With OFR2, we obtain for Sc substituting for Hf in La2Hf3O9 in I23 (1 in 6) (remark: doubtful: it includes the strain energy of another functional's geometry) an energy of substitution of 2.78 eV.
Calculations on monoclinic Fe3CoPd4Mn4Ni4 in P2/m, monoclinic with HSE (remark: doubtful: it includes the strain energy of another functional's geometry) yield a ΔEf of 0.02 eV per atom.